{"formula": "Ge1 Ni1 O2(101) slab", "sg": "P21", "xc": "r2SCAN+U", "ionisation energy [eV]": 4.83}
{"formula": "defect chalcopyrite HgGa2Te4", "xc": "r²SCAN", "density [g cm⁻³]": 6.17, "formation energy with respect to competing phases [meV/atom]": -20, "crystal binding energy relative to isolated atoms [eV per atom]": 2.55, "measured": "density 6.42 g/cm³ (direct experimental density, not x-ray)"}